DFT results

| formula | case | method | remark | H binding energy relative to interstitial H 6.0 Å into a-InGaZnO4, positive if bound, E_F at the CBM of a-InGaZnO4 [eV] |
|---|---|---|---|---|
| an O vacancy with added H near the interface of amorphous SiO2 on amorphous InGaZnO4 | 3.1 Å into the amorphous InGaZnO4 from interface 2 | r2SCAN | one site in one model; not checked against measurements | -0.09 |